At the r²SCAN level, PtPd2Tl (space group P4/mmm) shows a DOS near E_F (about ±0.2 eV) of 0.812 states/eV per atom, a Fermi-surface average of v_F of 3.590 10⁵ m/s, a G_H of 39.43 GPa, an E_Hill of 109.6 GPa, a C11 of 197.3 GPa and a C12 of 147.0 GPa.
At the r²SCAN level, Ni3PtCu (space group R3m) (at 2.5 GPa) shows a lattice parameter a of 2.595 Å, a lattice parameter c of 30.59 Å, a crystallographic density D_x of 12.14 g/cc, an average distance from each atom to its closest neighbor of 2.478 Å and a Ni-site bond length averaged over the 12 nearest neighbours of 2.554 Å.
According to r²SCAN, Ta2RuPt (space group Cmmm) ([001] axis strained uniaxially by +0.8%) has a maximum first-shell Pt–neighbour separation r_max of 2.928 Å and a strain averaged over the two transverse directions of -0.281 %.
According to DFT-LDA, MgYCu2 (space group Fm-3m) has a DOS near E_F (about ±0.2 eV) of 0.786 states/eV per atom and a Fermi-surface average of v_F of 4.455 10⁵ m/s.
At the GGA-PBEsol level, Hf6MoCo5 (space group Immm) shows a DOS near E_F (about ±0.4 eV) of 0.779 states/eV per atom, a spin polarization near the Fermi level of 0.58 % and a maximum spin magnetic moment on a single atom of 0.509 μB.
According to r²SCAN, Ru2TaVO8 (space group Imm2) (biaxially strained by -1.2% in the (010) plane) has a maximum first-shell V–neighbour separation r_max of 1.977 Å and a strain perpendicular to the (010) plane of 0.610 %.
Measurements on unstrained LaSF (tetragonal, PbFCl type, P4/nmm) find an optical gap of 3.0 eV (diffuse reflectance). At the DFT-LDA level, LaSF (space group P4/nmm) (+1% biaxial strain in the (001) plane, other dimensions held) shows a theoretical smallest valence-to-conduction band gap at the same k-point of 1.224 eV.
According to GGA-PBEsol, IGZO (space group R3m) (under biaxial strain of +3% in the (11-20) plane, other dimensions fixed) has an average in-plane normal stress (+ tensile, − compressive) of 9.997 GPa.
At the mTASK level, InSbS3Se (space group P1) (remark: doubtful) shows an average electron effective mass of 1.81 m_e.
According to r2SCAN+D3(BJ), GeH2ClI (space group Pna21) (at 4 GPa) has a theoretical smallest valence-to-conduction band gap at the same k-point of 3.538 eV.
According to rev-vdW-DF2, MnSnS3 (space group P21/m) (collinear AFM, moments changing sign from one (010) plane to the next) has a magnetic moment of 0.00 Bohr magnetons per atom.
At the GGA-PBEsol level, BaSbAsO6 (space group P-31m) (remark: doubtful: two programs disagree under PBEsol) shows a reciprocal of the direction-averaged inverse hole effective mass of 3.474 m_e.
At the r2SCAN+SOC level, BaSrCdLaTe4 (space group Imma) (Imma site ordering, fraction of unlike pairs = 50%) (remark: doubtful: it includes the strain energy of another functional's geometry) shows a ΔE_f of -1.53 eV atom⁻¹.
At the r2SCAN+rVV10 level, HfSn2S5Se (space group Cm) (at 0.5 GPa) shows an atomic volume of 23.1 A^3/atom.
At the HSE06+D3 level, alpha-oxygen (space group C2/m) (uniaxial ε_[010] = +2%, ε_⊥ = 0) (remark: doubtful: two programs disagree under rVV10) shows an average distance from each atom to its closest neighbor of 1.210 Å.
At the GGA-PBEsol level, Cr5Au3 (space group P4/mmm) (remark: doubtful) shows a minimum optical phonon frequency ω_min at the Γ point (imaginary modes negative) of 55.96 cm^-1.